Calculated properties

[PBE] Zr2Ti2CoPt (C2/m): electronic DOS in a window of about ±0.2 eV centered on the Fermi energy = 0.926 states/eV per atom
[rev-vdW-DF2] AlBSb2 (C2/m): electronic DOS in a window of about ±0.2 eV centered on the Fermi energy = 0.274 states/eV per atom
[PET-OMat-S+D3(BJ) (machine-learned potential)] CdS (F-43m), on the lattice of CdSe: arithmetic mean of the Voigt and Reuss shear moduli = 17.92 GPa, Young's modulus E in the Hill approximation = 44.89 GPa, single-crystal elastic constant C11 = 45.27 GPa, single-crystal elastic constant C12 = 22.72 GPa, single-crystal elastic constant C44 = 24.44 GPa, Poisson's ratio (Hill) = 0.253; vs expt.: unstrained CdS (P63mc): shear modulus 15 GPa, Young's modulus 42 GPa, Poisson's ratio 0.38
[SevenNet-0 (machine-learned potential)] Ta2O4S (C2/m): K0 = 114 GPa
[PBE] Pb2MgMoO6 (I4/m): calculated minimum vertical band gap = 2.004 eV
[PBE] BaSrZr2O6 (Pmm2): electron band mass = 0.52 m_e
[PBEsol] SiGe5 (I-4m2): calculated band gap = 0.3 eV
[PBE0] GeHfO3 (Amm2): calculated minimum vertical band gap = 4.897 eV
[PBEsol] AuBiS2 (P3m1) (remark: doubtful): length of lattice vector a = 4.169 Å
[HSE06@PBE] Zn2SnGeO6 (R3), +2.4% biaxial strain in the (0001) plane: calculated band gap = 3.6 eV
[PBE+U] MnNiSiO4 (Pnma): maximum atom-resolved spin moment = 4.620 μ_B
[revPBE] Mn2ZrTiO6 (R3), +1.5% biaxial strain in the (0001) plane: net spin moment = 0.0 Bohr magnetons per atom